Calculated properties

ordered Cd0.25Hg0.25Zn0.5S [I-4, no. 82]
functional: DFT (PBEsol)
remark: without LO-TO splitting
highest Γ-point phonon frequency: 319 1/cm

Li7TaO6 [R3], +2.4% uniaxial strain along [0001]
functional: DFT (r2SCAN)
remark: without LO-TO splitting
highest Γ-point phonon frequency: 750 1/cm

BeZn3Se4 [Pm, no. 6]
functional: DFT (PBEsol)
remark: without LO-TO splitting
highest Γ-point phonon frequency: 479 1/cm

ZrNi2Si2 [I4/mmm, no. 139], at a pressure of 10 GPa
functional: DFT (PBEsol)
remark: without LO-TO splitting
highest Γ-point phonon frequency: 546 1/cm

BaCaLa2Rh [P4/mmm]
functional: DFT (PBEsol)
remark: without LO-TO splitting
highest Γ-point phonon frequency: 185 1/cm

ordered AlP0.75As0.25 [Amm2, no. 38]
functional: GFN1-xTB (tight binding)
remark: without LO-TO splitting
highest Γ-point phonon frequency: 385 1/cm

GeAs2Te4 [R-3m, no. 166], uniaxial strain ∥ [1-100]: -2.4%
functional: r2SCAN+rVV10
remark: without LO-TO splitting
highest Γ-point phonon frequency: 203 1/cm

BiInS2 [R3m]
functional: DFT (PBEsol)
remark: without LO-TO splitting
highest Γ-point phonon frequency: 228 1/cm